Simulation summary

- C11b AlCr2 in I4/mmm, Ir_{Cr} center, substitution level 1/18: SCAN+rVV10 (remark: doubtful: it includes the strain energy of another functional's geometry) ΔE_sub -1.84 eV
- SrB2C2, film with its surfaces parallel to the (100) planes, t_film ≈ 8 Å, surface ∥ parent {110}_tet, P replacing the outermost B: r2SCAN work function 4.71 eV
- ruthenium bismuth oxide RuBiO4 in P2_1/c, (001) surface plane, 7.3-Å-thick slab: LDA (remark: doubtful: it includes the strain energy of another functional's geometry) specific surface energy 0.96 J/m2
- Ti4AgAl5 intermetallic in P4/mmm: PET-MAD-S 1.6 (machine-learned potential) bulk modulus B 107 GPa